{"compound": "rhombohedral Al₃B₂As₄Sb", "space_group": "R3m", "method": "PBEsol+D3(BJ)-ATM", "formation energy per atom [eV per atom]": 0.10}